{"compound": "α-cristobalite SiO2(101) with 4.9 single silanols per nm²", "system": "band of the O-H stretch of OH bonded to La and Si (one mode per cell) at the reacting site before the step La-O-H* + HfCl4 → La-O-HfCl3* + HCl (earlier: LaCp3 binds at O-H and loses Cp as CpH, then H2O replaces the grafted group's Cp with OH, releasing CpH (twice)), 1.6 nm² cell", "method": "r2SCAN+rVV10", "remark": "such values missed their lab check in r2SCAN+rVV10; other bonds also changed, which the equation doesn't show", "harmonic wavenumber [cm-1]": 3770, "anharmonic wavenumber (Morse estimate) [cm-1]": 3581, "harmonic wavenumber with D in place of H [cm-1]": 2746}